First-principles data

transition-state theory on optB88-vdW//r2SCAN+rVV10 run on amorphous HfO2 film surface with an areal OH density of 6.7/nm², reaction SiH4 → SiH3* + H*, 1.19 nm² cell, gas at 10 Pa (remark: r2SCAN+rVV10 missed its lab check on sticking probabilities; a higher saddle may lie on the way; one patch of a glass that a learned potential made; other bonds change too; the saddle covers only part of the step; with estimated vibrations) finished: log10(k/s⁻¹) from the adsorbed state at 250 °C = 3.2
r2SCAN+rVV10 run on bare Ru(0001), reaction [C4H10O3P]H* + Hf(NMe2)4 → [C4H10O3P]Hf(NMe2)3* + HNMe2 (Hf(NMe2)4 = tetrakis(dimethylamido)hafnium) at a full inhibitor layer of butylphosphonic acid (bound by BuPO3H2 → PC4H10O3* + ½ H2; 5.7 per nm²), 1.57 nm² cell (remark: not checked against measurements; a lower path may exist; from a constrained structure, not a true saddle; the reference layer relaxed to a lower form) finished: transition-state energy referenced to the reactants at infinite separation = 5.01 eV, Ea from the adsorbed state = 5.68 eV
HSE06 (relaxed in HSE06) run on H at an interstitial site in amorphous In-Zn oxide (In:Zn = 5:1 at. ratio), 174-atom sample no. 1, Fermi level at the conduction band minimum, against ½H2 (remark: a learned potential made the glass; not checked against measurements; includes a lasting rearrangement of the glass) finished: minimum E_form over sites (q = -1, hydroxyl next to 2 trapped electrons) = 0.07 eV
transition-state theory on r2SCAN-D4//PBE0-D3(BJ) run on gas-phase reaction GaMe3 + HF → GaMe2F + CH4 (remark: not checked against measurements; the barrier from the reactants' complex may be much higher) finished: log10 of the pseudo-first-order rate constant in s⁻¹ at 100 Pa of co-reactant and 200 °C = 3.5, log10 of the pseudo-first-order rate constant in s⁻¹ at 100 Pa of co-reactant and 300 °C = 3.4, log10 of the pseudo-first-order rate constant in s⁻¹ at 100 Pa of co-reactant and 400 °C = 3.4
harmonic transition-state theory on RPBE//rev-vdW-DF2 run on bond scission of adsorbed Co(CH2CHCH)(CO)3 that gives Co(CO)3* and CH2CHCH* on the Si-terminated (111) surface of CoSi2 (remark: further bonds break past the saddle) finished: log₁₀ of the forward rate constant kf (s⁻¹) at 200 °C = 8.5, log₁₀ of the forward rate constant kf (s⁻¹) at 300 °C = 9.3, log₁₀ of the forward rate constant kf (s⁻¹) at 400 °C = 9.8, common logarithm of the rate constant of the back reaction in s⁻¹ per site, at 300 °C and unit coverages = 2.0
ωB97X-D3(BJ) run on intermediate in the gas-phase ligand-exchange reaction MoI4 + Al(CH3)2Cl → MoClI3 + Al(CH3)2I, triplet, with both the old and the new bonds finished: d(Al–I) for the bond formed by the reaction = 2.70 Å, Mayer bond order for the aluminum–iodine bond established in the course of the reaction = 0.45
r2SCAN run on W [Im-3m, #229], freestanding 0.62-nm-diameter nanowire oriented along the [100] direction, 6 atoms per repeat, 300 K, current along the wire (remark: not checked against measurements; very sensitive to the Fermi level) finished: G_ball = 5.54 G₀, Sharvin conductance per unit area = 1.42 ×10¹⁵ S/m², area-normalized ballistic conductance relative to bulk = 1.62, ratio of electrical conductivity to that of the bulk for a common constant relaxation time = 0.876
r2SCAN + Boltzmann transport run on Nb2SnC MAX phase [P6_3/mmc, #194] (remark: this method missed its lab check) finished: phonon-limited electrical resistivity along a at 373 K = 18.6 micro-ohm cm, phonon-limited electrical resistivity along c at 373 K = 40.1 micro-ohm cm, direction-averaged phonon-limited resistivity at 373 K = 22.7 micro-ohm cm
r2SCAN run on Os [P6_3/mmc, #194], freestanding 0.41-nm-thick (11-20)-oriented thin film, 3 atomic layers, 300 K, current along [0001], by projection on atomic spheres (remark: magnetic here, unlike the bulk, perhaps spuriously; functionals differ widely on its moments; another spin state competes) finished: fraction of the ballistic conductance carried by layer 1 from the top = 28.0 %, fraction of the ballistic conductance carried by layer 2 from the top = 44.0 %
RPBE//rev-vdW-DF2 run on the reaction C2H4* → CH2CH* + H* on Al/Co-terminated CoAl(110) (remark: not checked against measurements) finished: energy of reaction with all species adsorbed separately = -0.16 eV
r2SCAN on r2SCAN+rVV10 geometries run on Al(111) (clean surface), surface Al atom (bonded to 9 Al, and to Mo of the adsorbate; 0.2 Å below the adsorbate-free surface's top heavy atom) beside intact adsorbed MoO2Cl2, coverage 0.91 per nm² (remark: partly dissociated, with a bond stretched by over 18%; at best metastable, as a reacted form is lower) finished: ground-state Bader charge of Al = 0.34 e, Bader charge on Al in the core-hole state, including the charge of the hole = -1.45 e
LAK ΔSCF on r2SCAN geometries run on Ti3AlC(001)/amorphous HfO2/Ti3AlC(001), mean line of the regular Al atoms inside the electrode in a stack (remark: one small model of the interface) finished: Al 2p binding energy relative to the Fermi level, calibrated to one measured line = 72.19 eV
PBE0-D3(BJ)//ωB97X-D3(BJ) run on ionizing electron collision with gas-phase CH2=CF that yields the C2HF cation, a neutral H atom and 2 free electrons, parent molecule: 1-fluorovinyl radical (remark: not checked against measurements) finished: thermochemical threshold Eth(0 K) = 13.27 eV
r2SCAN+rVV10//rev-vdW-DF2 run on the reaction Ir(CH3NC(CH2)NCH3)(CO)2* → Ir(CO)2* + CH3NC(CH2)NCH3* on Si-terminated IrSi(011) (axes b < a < c) (remark: this method puts whole depositions too far uphill) finished: energy of reaction with all species adsorbed separately = -0.43 eV
rev-vdW-DF2 run on surface reaction C2H6_ads → C2H5_ads + H_ads on RhAl(110), Al/Rh termination finished: transition-state C–H bond length for the bond being broken = 1.64 Å, modulus of the imaginary harmonic frequency of the transition structure on a rigid slab = 933 cm-1, Q_ads^TS (Bader, net) = -0.12 e, zero-point energy contribution to the forward activation barrier = -0.14 eV
rev-vdW-DF2//r2SCAN+rVV10 run on otherwise H-covered Si(001)-2×1 with rebonded SB steps, reaction Si3H8(g) → SiH(SiH3)2* + H* (dissociative adsorption) at two neighbouring rebonded atoms at a step's foot (bare Si and bare Si), 4.73 nm² cell (remark: not checked against measurements) finished: adsorption energy before reaction (negative if bound) = -0.81 eV, overall reaction energy, from the separated reactants to the product = -2.78 eV
B3LYP-D4/C-PCM run on intermediate in the aqueous cleavage of the Si-N bond of Si(OH)3-NHSiH3 (a cluster model of silicon nitride) by H2F3⁻, 3 further explicit waters, etchant at 1 mol/L, associative path; at this point: adduct finished: Si–N distance to the leaving group = 1.977 Å, interatomic distance between Si and F in the new bond = 1.713 Å, angle between the newly formed bond and the leaving-group bond = 177 degrees
harmonic transition-state theory on optB88-vdW//rev-vdW-DF2 run on the reaction Mo(CH2CHCH2)Cp(CO)2* → Mo(CH2CHCH2)(CO)2* + (Cp)* on Mo(110) precovered with 2.9 CH2CHCH2 per nm², 1.75 nm² cell (remark: the same calculation in rev-vdW-DF2 missed its lab check on clean surfaces' barriers; the layer rearranges into a higher form than its reference, and a lower one may exist; an adsorbed state may be short-lived; the search may have missed a lower arrangement of the layer; a lower path may have been missed; only an estimate, as no saddle converged; may be too fast, as any rise to the separated fragments isn't counted; DFT didn't follow the whole path) finished: log₁₀ of the forward rate constant kf (s⁻¹) at 200 °C = -15.4, log₁₀ of the forward rate constant kf (s⁻¹) at 300 °C = -10.0, log₁₀ of the forward rate constant kf (s⁻¹) at 400 °C = -6.3
LC-ωPBE-D3(BJ)/SMD//B3LYP-D4 with no outer waters run on the aqueous equilibrium [SiF4(OH)]⁻ + HF ⇌ [SiF5(H2O)]⁻ (remark: not checked against measurements, and ωB97M-V/SMD's mean absolute error on binding constants is 8.1 log units) finished: log K at 25 °C = 3.7
r2SCAN run on yttrium- and germanium-doped Pca2_1 ZrO2 with the two dopants on 6.25% and 3.12% of the cation sites respectively and 1.56% of the O sites vacant for charge compensation, stress-free, one quasi-random Zr29Y2GeO63 cell, single domain, axis 1 the long one and 3 along the polarization as counted from fluorite (remark: not checked against measurements) finished: d31 = -1.8 pm/V, d32 = -3.2 pm/V, d15 = 0.3 pm/V, d24 = 12.3 pm/V
LAK on r2SCAN geometries run on amorphous ternary oxide containing indium and zinc in a mole ratio of 1 to 5, H atom (neighbours In at 1.73 Å (which has 4 O); nearest O at 2.90 and 2.94 Å) at an O vacancy holding one H (charge -1; as H on metal; the missing O was bonded to 3 In; nearest metals In at 2.1 Å, In at 2.1 Å, In at 2.3 Å, In at 3.5 Å and Zn at 3.5 Å) (remark: such values missed their lab check, which had only other elements; a learned potential made the glass; it may ionize in a larger cell; metals trap two of the electrons, and in HSE06 such forms are almost never as stable as charge +1) finished: nuclear quadrupole coupling constant C_Q of ²H = 0.064 MHz, η (EFG) = 0.11
HSE06//r2SCAN+rVV10 run on 1L-MoS2 after adsorption of 11.5 H/nm², removal of one surface atom as H2S(g), 1.40 nm² cell (remark: not checked against measurements; a rebuilt layer, which a real surface needn't reach; an upper bound) finished: minimum removal energy over the sites sampled, any ligands coming from the surface = -1.34 eV
HSE06 on r2SCAN geometries run on amorphous ternary oxide containing indium and zinc in a mole ratio of 2 to 1, O atom (bonded to 2 In and 1 Zn at 1.99 to 2.05 Å), defect-free, quenched sample 1 (remark: such values missed their lab check; a learned potential made the glass) finished: ¹⁷O QCC (C_Q) = 4.94 MHz
DD-RSH-CAM run on alpha-GeTe, point defect Mg_Ge finished: dNN(Mg–Te) at q = 0 = 2.88 Å, displacement of Mg from the lattice site in charge state 0 = 0.10 Å
optB88-vdW//rev-vdW-DF2 run on Ru(chd)(CO)3 adsorbed on Al-terminated RuAl(100) precovered with 14.9 Al per nm², 1.61 nm² cell, chd: 1,3-cyclohexadiene (remark: the same calculation in rev-vdW-DF2 missed its lab check on clean surfaces; the surface itself rearranges; the layer is metastable; it binds differently on the clean surface) finished: adsorption energy difference from the bare surface (positive if weaker) = 0.19 eV
HSE06 on r2SCAN+rVV10 geometries run on polar orthorhombic HfO2 containing Sn on 3.12% of cation sites and uncompensated V_O on 1.56% of O sites, stress-free, one quasi-random Hf31SnO63 cell, uniform polarization reversal with the polar and spacer layers swapping roles (remark: another path to the same state is lower) finished: computed band gap (at the transition state) = 4.20 eV
RPBE//rev-vdW-DF2 run on HCO adsorbate on Al3Ta(110), Al-terminated (remark: the same calculation in rev-vdW-DF2 missed its lab check) finished: ΔEf (vs. CH4(g), H2O(g), H2(g)) = 2.24 eV
transition-state theory on rev-vdW-DF2//r2SCAN+rVV10 run on bare Co(0001) slab, reaction EtOH → C2H5O* + H* (by C-H scission; EtOH = ethanol), 0.84 nm² cell, gas at 10 Pa (remark: this method missed its lab check on sticking probabilities) finished: log10(k/s⁻¹) from the adsorbed state at 250 °C = 5.2
transition-state theory on r2SCAN+rVV10 run on Cu2O(100) with 5.6 bridging OH per 100 Å² (model for the native oxide on copper), reaction C3H9Si* + H2O → C3H10OSi + H* at a full inhibitor layer of (dimethylamino)trimethylsilane (bound by SiMe3(NMe2) + H* → SiC3H9* + C2H7N; 2.8 per nm²), 1.43 nm² cell, gas at 10 Pa (remark: this method missed its lab check on layers' densities and losses; with estimated vibrations) finished: log10 of the pre-exponential factor for the reaction from the adsorbed state in s⁻¹ at 250 °C = 15.2, log10(k/s⁻¹) from the adsorbed state at 250 °C = 1.4
HSE06 at r2SCAN's lattice run on 4H-SiC [P6_3mc, #186], Ge_Si-O_C associate, 4H polytype, charge +2, C3v symmetry finished: average O–Si bond length over 3 bonds to the defect O = 1.938 Å
harmonic transition-state theory on RPBE//rev-vdW-DF2 run on reaction Mo((CH3)3CN)2(N(CH3)2)2* → Mo((CH3)3CN)(N(CH3)2)2* + (CH3)3CN* on Si-terminated tetragonal MoSi2(112) (remark: only an estimate, as no saddle converged) finished: log₁₀ of the forward rate constant kf (s⁻¹) at 200 °C = -8.0, log₁₀ of the forward rate constant kf (s⁻¹) at 300 °C = -4.4, log₁₀ of the forward rate constant kf (s⁻¹) at 400 °C = -1.9, common logarithm of the rate constant of the back reaction in s⁻¹ per site, at 300 °C and unit coverages = -19.5, common logarithm of the reaction probability per molecule striking the surface from the gas at 300 °C = -27.9
HSE06 run on bixbyite In2O3, point defect Tc_In, in its lowest form at each charge (remark: the supercell may bias an open shell's anisotropy; not checked against measurements) finished: min. slope of formation energy vs. (001) biaxial tensile strain across orientational variants of the defect, q = +2, EF = VBM = 35 meV/%, largest (most positive) strain derivative of the formation energy among defect orientations, (001) biaxial tension, charge state +2, Fermi level at the valence band maximum = 50 meV/%, strain sensitivity of the defect formation energy under [110] uniaxial tensile stress, signed minimum over orientations (q = +2, Fermi level at VBM) = 11 meV/%, max ∂E_form/∂ε for [110] uniaxial stress, tension positive, maximum taken over orientations, charge state q = +2, εF = VBM = 17 meV/%